Computed values

We ran GGA-PBE on antifluorite sodium monosulfide (110) (Fm-3m) (11.6 Å thick layer) and found that its E$_{vac}$ − E$_{VBM}$ is 4.52 eV. When an atomically thin sheet of 1T-SnSSe (4-layer slab) is calculated with PBE+rVV10L (remark: doubtful), the E$_{vac}$ − E$_{VBM}$ is 6.36 eV. When monoclinic Na$_{2}$Ag$_{3}$Cl$_{5}$ (010) (C2/m) (7.9 Å thick layer) is calculated with GGA-PBEsol, the E$_{vac}$ − E$_{VBM}$ is 5.31 eV. When disodium sulfate-V (010) (4.9 Å thick layer) is calculated with LDA, the E$_{vac}$ − E$_{VBM}$ is 6.49 eV. When an atomically thin sheet of hexagonal indium(II) telluride (P-6m2) (3-layer slab) is calculated with optB86b-vdW, the E$_{vac}$ − E$_{VBM}$ is 4.97 eV. When a sheet of WSSe (P-3m1) (2 layers) is calculated with PBE+D3(BJ), the E$_{vac}$ − E$_{VBM}$ is 4.48 eV. We ran vdW-DF-C09 on an atomically thin sheet of rhombohedral hafnium chloronitride (R-3m) (1 monolayer) and found that its E$_{vac}$ − E$_{VBM}$ is 6.76 eV. We ran r²SCAN on a (11-20) slab of Ge3SSeTe (P3m1, trigonal) (9.9 Å thick) and found that its E$_{vac}$ − E$_{VBM}$ is 4.75 eV. When monoclinic copper germanium sulphide (010) (16.7 Å thick layer) is calculated with GGA-PBEsol, the E$_{vac}$ − E$_{VBM}$ is 5.08 eV. We ran HSE on a sheet of GeS and found that its E$_{vac}$ − E$_{VBM}$ is 4.81 eV. When the (110) surface of diamond-cubic Ge (Fd-3m) (6.1 Å film, hydrogen-capped) is calculated with GGA-PBE, the E$_{vac}$ − E$_{VBM}$ is 4.64 eV. When monoclinic Cd$_{5}$S$_{3}$Se$_{2}$ (010) (Cm) (6.4 Å thick layer) is calculated with GGA-PBE, the E$_{vac}$ − E$_{VBM}$ is 5.80 eV.